{"compound": "WN (tungsten mononitride)", "space_group": "No. 221", "system": "Ar trapped at a vacancy of N, Ar next to 4 W and 8 N, including the vacancy's formation, Ar taken from Ar gas, removed N referred to the pure element", "method": "RPBE on rescaled r2SCAN geometries", "remark": "not checked against measurements", "solution energy without ZPE correction [eV]": 8.51, "ZPE-corrected solution energy (ZPE from r2SCAN) [eV]": 8.56}
{"compound": "VN (vanadium nitride)", "space_group": "No. 187", "system": "Ni dopant on a N site", "method": "r²SCAN", "remark": "not checked against measurements", "E_sol(Ni) vs. bulk Ni and N₂ [eV]": 7.86}
{"compound": "Ba interstitial in a-Si₂N₂O", "system": "charge +2, Fermi level at mid-gap, mean over cells' lowest sites", "method": "r²SCAN", "remark": "not checked against measurements; a learned potential made the glass", "E_sol (ref. bulk Ba) [eV]": -1.64, "E_sol (ref. free Ba atom) [eV]": -3.66}
{"compound": "RhSi (rhodium silicide)", "space_group": "No. 62", "system": "Ti dopant on a Rh site, rich limits set by the pure elements or spontaneous vacancies, ignoring other compounds", "method": "PBEsol on r2SCAN geometries", "remark": "not checked against measurements", "solution energy of Ti under Rh-rich conditions, relative to bulk Ti [eV]": 1.09, "solution energy of Ti under Si-rich conditions, relative to bulk Ti [eV]": -0.68}
{"compound": "RhAl (rhodium aluminide)", "space_group": "No. 221", "system": "Pd dopant on an Al site", "method": "RPBE on r2SCAN geometries", "remark": "not checked against measurements; may not be converged with the cell's size", "Pd impurity formation energy, referenced to bulk Pd and bulk Al [eV]": 1.76}
{"compound": "V2AlC", "space_group": "P63/mmc", "system": "Zn on V's site", "method": "PBEsol on r2SCAN geometries", "remark": "not checked against measurements", "Zn impurity formation energy, referenced to bulk Zn and bulk V [eV]": 2.78}
{"compound": "TiSi (titanium monosilicide)", "space_group": "No. 62", "system": "Zn dopant on a Si site", "method": "RPBE on r2SCAN geometries", "remark": "not checked against measurements", "Zn impurity formation energy, referenced to bulk Zn and bulk Si [eV]": 1.11}
{"compound": "single La interstitial in densified amorphous SiO₂", "system": "charge +2, Fermi level at mid-gap, mean over cells' lowest sites", "method": "PBEsol on r2SCAN geometries", "remark": "not checked against measurements; the glass is a bond-switching model", "E_sol (ref. bulk La) [eV]": -0.51, "E_sol (ref. free La atom) [eV]": -5.26}
{"compound": "IrSi (iridium monosilicide)", "space_group": "No. 62", "system": "interstitial Sn atom", "method": "r²SCAN", "remark": "not checked against measurements; it pushes an atom of Si off its site", "dissolution energy of Sn, referenced to bulk Sn [eV]": 2.74}
{"compound": "TiSi₂ (titanium disilicide)", "space_group": "No. 63", "system": "La dopant on a Ti site, rich limits set by the pure elements or spontaneous vacancies, ignoring other compounds", "method": "r²SCAN", "remark": "not checked against measurements", "solution energy of La under Ti-rich conditions, relative to bulk La [eV]": 3.25, "solution energy of La under Si-rich conditions, relative to bulk La [eV]": 1.84}
{"compound": "HfC", "space_group": "Fm-3m", "system": "Rh on Hf's site", "method": "PBEsol on r2SCAN geometries", "remark": "not checked against measurements", "Rh impurity formation energy, referenced to bulk Rh and bulk Hf [eV]": 4.48}
{"compound": "glassy GeSe₂", "system": "one Cl2 molecule, at one cell's lowest site, centred 3.47 Å from the nearest atom of the undisturbed glass, closest contact Cl to Se 2.85 Å", "method": "r2SCAN+rVV10", "remark": "not checked against measurements; a learned potential made the glass; for the intact gas, which may also react with the glass", "E(host + dissolved gas) − E(host) − E(free gas) [eV]": -0.60, "zero-point correction to the dissolution energy [eV]": 0.02}